{"compound": "bare Ta(110)", "system": "surface Ta atom (bonded to H and 10 Ta, and to C of the adsorbate; 0.1 Å above the adsorbate-free surface's top heavy atom; one of 3 alike) beside reacted MgCp2 (split into C10H8Mg (on Ta) and 2 × H (on Ta)), coverage 0.81 per nm²", "method": "r2SCAN ΔSCF on r2SCAN+rVV10 geometries", "remark": "its lab check passed, but had no case like this; other products may be lower", "Ta 4f7/2 core-level binding energy relative to EF (calibrated against one experimental peak) [eV]": 22.06, "Ta 4f7/2 core-level shift with respect to the substrate line [eV]": 0.49, "Ta 4f7/2 core-level shift excluding final-state screening, relative to the same line of the substrate [eV]": 0.54, "final-state (screening) contribution to the Ta 4f7/2 binding energy shift from the substrate line [eV]": -0.05}
{"compound": "OH-terminated amorphous HfO2 (6.7 OH nm⁻²)", "system": "Ta atom (in C12H29N3Ta; bonded to 3 N, and to 2 O of the surface) of the adsorbed product of the step O-H* + Ta(NtBu)(NEt2)3 → O-Ta(NtBu)(NEt2)2* + HNEt2, areal coverage of 0.84 per square nanometer", "method": "HSE06 ΔSCF on r2SCAN+rVV10 geometries", "remark": "its lab check passed, but had no case like this; one small patch, and a learned potential made the glass; its calibration, in a metal, may not carry over; the product may have lower forms; less sure for a transition metal in a compound", "Ta 4f7/2 core ionization energy (relative to the vacuum level of the surface with no adsorbate, calibrated using one experimental peak) [eV]": 28.47}
{"compound": "clean, distorted cubic TaN(100) surface", "system": "surface Ta atom (bonded to 4 N, and to Cl of the adsorbate; 0.1 Å above the adsorbate-free surface's top heavy atom) beside reacted SiCl2 (split into ClSi (on N and Ta) and Cl (on Ta)), areal coverage of 0.65 per square nanometer", "method": "r2SCAN ΔSCF on r2SCAN+rVV10 geometries", "remark": "its lab check passed, but had no case like this; the thin slab distorts; the surface is metastable, as it has a lower form; includes a rearrangement of the slab; the slab is probably too thin, so it may be 0.4 eV off; its calibration, in a metal, may not carry over; other products may be lower", "Ta 4f7/2 core-level binding energy relative to EF (calibrated against one experimental peak) [eV]": 24.12}